Simulation summary

Within PBE+D3(BJ), rhombohedral In<sub>2</sub>PAs (space group No. 160) is found to have a volume of 27.1 Å³/atom.

orthorhombic GaB<sub>5</sub>N<sub>3</sub>P<sub>3</sub> (space group No. 38) was studied in PET-OMat-S+D3(BJ) (machine-learned potential), where its formation enthalpy equals -0.08 eV per atom.

Within PET-OMat-S+D3(BJ) (machine-learned potential), alpha-quartz SiO2 (space group P3121) (+2% biaxial strain in the (0001) plane) is found to have a strain energy per atom of 2.909 meV per atom and an avg. in-plane stress (+ = tension) of 1.814 GPa.

Within DFT-PBEsol, monoclinic GeSi<sub>2</sub>N<sub>4</sub> (space group No. 6) (-0.5% biaxial strain in the (100) plane) is found to have a reciprocal of the direction-averaged inverse hole effective mass of 1.213 m_e, a strain energy per atom of 0.873 meV per atom and an avg. in-plane stress (+ = tension) of -2.068 GPa.

SiCO4 (space group Cmmm) (at 1 GPa) was studied in optB88-vdW, where its computed E<sub>g</sub> (direct) equals 2.448 eV.

Within DFT (r2SCAN), monoclinic VTaNb<sub>4</sub>C<sub>2</sub>N<sub>4</sub> (space group No. 8) is found to have an average DOS within approximately ±0.4 eV of the Fermi level of 0.468 states/eV per atom.

cubic SnTi<sub>2</sub>PbO<sub>6</sub> (space group No. 225) was studied in SCAN, where its computed band gap E<sub>g</sub> equals 1.63 eV.

Within DFT-PBEsol, PdCoOSe (space group R3m) (-1.5% uniaxial strain along [0001]) is found to have a length of lattice vector a of 3.125 Å, a lattice constant c of 19.47 Å, a ρ of 7.874 g/cm³, a nearest-neighbor distance averaged over all atoms of 2.041 Å, a distance from cobalt to the closest atom in its first coordination shell of 2.013 Å and a longest Co bond length in the first coordination shell of 2.230 Å.

Within rigid-ion Morse (force field), orthorhombic SnTi<sub>2</sub>Ba<sub>3</sub>O<sub>9</sub> (space group No. 65) (at 2.5 GPa) is found to have a volume of 13.0 Å³/atom.

tetragonal In<sub>6</sub>Sb<sub>5</sub>Bi (space group No. 115) was studied in DFT-PBEsol (remark: doubtful: it includes the strain energy of another functional's geometry), where its formation enthalpy equals -0.04 eV per atom.

Within DFT-PBEsol, ThOs2B2 (space group Fddd) (+1.5% biaxial strain in the (010) plane) is found to have a minimum optical phonon frequency ω<sub>min</sub> at the Γ point (imaginary modes negative) of 60.82 cm⁻¹.

Within SevenNet-l3i5 (machine-learned potential), trigonal Ga<sub>2</sub>InScO<sub>6</sub> (space group No. 164) is found to have a Voigt–Reuss–Hill shear modulus of 74.47 GPa, an aggregate Young's modulus Y (VRH) of 195.2 GPa, an elastic tensor component C<sub>11</sub> of 259.8 GPa, an elastic tensor component C<sub>12</sub> of 134.8 GPa, an elastic tensor component C<sub>13</sub> of 124.8 GPa and an elastic tensor component C<sub>33</sub> of 255.1 GPa.

Within DFT-PBEsol, rhombohedral CuCdSSe (space group No. 160) is found to have a ρ of 6.699 g/cm³, a nearest-neighbor distance averaged over all atoms of 2.533 Å, a length of lattice vector a of 3.656 Å, a lattice constant c of 18.44 Å and a mean Cu-site bond distance (CN = 6) of 2.502 Å.

Within PET-OMat-S (machine-learned potential), cubic Mn (space group No. 229) is found to have an elastic tensor component C<sub>11</sub> of 108.7 GPa, an elastic tensor component C<sub>12</sub> of 114.1 GPa and an elastic tensor component C<sub>44</sub> of 109.8 GPa.

Within SevenNet-0 (machine-learned potential), orthorhombic NiPtSi<sub>2</sub> (space group No. 31) (+3.38% shear strain between [010] and [100]) is found to have a strain energy per atom of 2.293 meV per atom and a shear component of the stress tensor of 1.569 GPa.

tetragonal Ti<sub>2</sub>SrPbO<sub>6</sub> (space group No. 99) (on the lattice of BaSrTi2O6) was studied in PBE+U (remark: doubtful), where its electron effective mass m* equals 0.83 m_e.

tetragonal In<sub>8</sub>Mn<sub>4</sub>La (space group No. 139) was studied in DFT-PBE, where its net magnetic moment μ equals 0.83 Bohr magnetons per atom.

orthorhombic NiPtCoW (space group No. 47) (+1.6% biaxial strain in the (001) plane) was studied in MACE-MPA-0 (machine-learned potential), where its volume equals 13.4 Å³/atom.

monoclinic Ge<sub>2</sub>Bi<sub>2</sub>Te<sub>5</sub> (space group No. 8) (+2% biaxial strain in the (010) plane) was studied in DFT (LDA) (remark: doubtful: the gap is so narrow that the bands may be inverted), where its reciprocal of the direction-averaged inverse hole effective mass equals 0.308 m_e.

Within DFT-PBE, monoclinic WSiC<sub>2</sub> (space group No. 8) (-1.6% biaxial strain in the (001) plane) is found to have a computed band gap E<sub>g</sub> of 0.00 eV.

orthorhombic AlIn<sub>5</sub>As<sub>4</sub>P<sub>2</sub> (space group No. 25) was studied in DFT (r2SCAN), where its formation enthalpy equals -0.42 eV per atom.

Within GW (G0W0 from PBE), In2AlP3 (space group P3m1) is found to have a computed band gap E<sub>g</sub> of 1.90 eV.

Within DFT-PBE, orthorhombic MoCr<sub>2</sub>O<sub>9</sub> (space group No. 65) is found to have a volume of 13.8 Å³/atom.

HfCl4 (space group P2/c) (-1.5% biaxial strain in the (001) plane) was studied in DFT (LDA), where its strain energy per atom equals 1.255 meV per atom and its avg. in-plane stress (+ = tension) equals -0.568 GPa.